Compound; Case; Functional; Remark; Isotropic ¹¹⁹Sn hyperfine coupling constant A_iso [MHz]; Axial hyperfine parameter b(¹¹⁹Sn) in A∥ = a + 2b [MHz]
cassiterite (stannic oxide); nearest-neighbor V_Sn–V_O pair, charge -1, spin 1/2, about C1 symmetry, nucleus: Sn with 6 O at 1.97 to 2.10 Å, 3.82 Å from the atom with the most spin; r2SCAN on HSE06 geometries; the isotropic part lacks core polarization; 28.5; -0.49